Ni5GeS2 (space group I4/mmm, #139) by r²SCAN+rVV10 => lattice constant a 3.537 Å, lattice constant c 17.07 Å, density 6.693 g/cm³, mean distance to the nearest neighbour 2.264 Å